crystal, space group, method, absorption cross section per unit volume of a small sphere in water from 400 to 700 nm [μm²/μm³], absorption cross section per unit volume of a small sphere in water from 700 to 1350 nm [μm²/μm³]
SrMg4Cu2, P42/mnm, r2SCAN meta-GGA, 17, 3.2
MgZn6Ga12, R-3, r2SCAN meta-GGA, 6.0, 1.3
Sc4AuSnN, Cmcm, r2SCAN meta-GGA, 16, 5.6
Ni2Pd2SnSi, P4mm, r2SCAN meta-GGA, 16, 4.4
Ag6InGa, R-3, r2SCAN meta-GGA, 17, 2.7
Mg4Ni, I4/m, r2SCAN meta-GGA, 9.9, 3.9
Ca2AuGa4Al3, P-4m2, r2SCAN meta-GGA, 11, 4.5
BaAg2As2, I4/mmm, r2SCAN meta-GGA, 13, 3.9